We ran PBE on cubic perovskite CaSnO₃ in Pm3̄m, No. 221 and found that its lowest q = 0 optical phonon frequency ν_opt (minus sign if imaginary) is -138.4 cm⁻¹ and its mean clamped-ion dielectric constant is 4.250.
When ScYN2 in P4/mmm is calculated with SevenNet-l3i5 (machine-learned potential), the lowest q = 0 optical phonon frequency ν_opt (minus sign if imaginary) is 142.1 cm⁻¹.
We ran PBEsol on delafossite CuRhO₂ (+1.5% shear strain between [0001] and [1-100]) and found that its lowest q = 0 optical phonon frequency ν_opt (minus sign if imaginary) is 135.5 cm⁻¹.
When orthorhombic ZrGeO₄ in Cmmm, No. 65 is calculated with SevenNet-l3i5+D3(BJ) (machine-learned potential), the lowest q = 0 optical phonon frequency ν_opt (minus sign if imaginary) is 129.1 cm⁻¹.
When orthorhombic PdAuSn₈ in C222, No. 21 is calculated with PBE, the lowest q = 0 optical phonon frequency ν_opt (minus sign if imaginary) is 35.01 cm⁻¹.
When orthorhombic Al₃P₂As in Imm2, No. 44 (-1.5% uniaxial strain along [001]) is calculated with PBEsol, the lowest q = 0 optical phonon frequency ν_opt (minus sign if imaginary) is 106.0 cm⁻¹ and the mean clamped-ion dielectric constant is 8.716.
We ran SevenNet-0+D3(BJ) (machine-learned potential) on rhombohedral RbKSn₂O₃ in R3̄m, No. 166 (-0.5% biaxial strain in the (0001) plane) and found that its lowest q = 0 optical phonon frequency ν_opt (minus sign if imaginary) is -28.83 cm⁻¹.
We ran MACE-MPA-0 (machine-learned potential) on tetragonal ordered Cd₀.₈Zn₀.₂O in I4/mmm, No. 139 and found that its lowest q = 0 optical phonon frequency ν_opt (minus sign if imaginary) is -135.0 cm⁻¹.